Computed values

crystal	symmetry	functional	formation energy from the elements [eV/atom]
MgMnInO4	P4122, No. 91	r²SCAN+U	-2.23
Ag2GeSbTe4	P2/m	r²SCAN+rVV10	-0.08
Mo2AlSi	P4mm	r²SCAN	-0.29
Mg8RhPd2	Immm, No. 71	r²SCAN	-0.40
MnFeN2	R3m, No. 160	r²SCAN	-0.29
ZrPd8Al2	Immm, No. 71	r²SCAN	-0.72
TiTaN	P4/mmm, No. 123	r²SCAN	-1.22
NiCo3O8	C2/m	r²SCAN+U	-0.76